DFT results

crystal & space group & system & theory & remark & magnetic moment [μB/atom] \\
\hline
NiMnO2F2 & Cmmm & - & DFT-HSE06 & not the ground state & 0.83 \\
Ba2Co3O5 & Immm & - & DFT-r2SCAN & - & 0.77 \\
Na4IrS4 & C2/m & - & DFT-HSE06 & not the ground state & 0.33 \\
TaRhCoPt & Pmmm & uniaxial strain ε = +1% along [001] & DFT (LDA) & - & 0.05 \\
Mg2Sc3MnS8 & R-3m & at 2 GPa & DFT-r2SCAN & - & 0.29 \\
nickel selenite & Pnma & biaxial ε_∥ = -4.5%, (001) plane & DFT-HSE06 & not the ground state & 0.40 \\
Rb2CrCl2Br2 & I4/mmm & spins alternating (101) planes & MVS & - & 0.00 \\
ZrCo5NiGe6 & Cmm2 & biaxial ε_∥ = +1%, (010) plane & v2-sregTM & - & 0.04 \\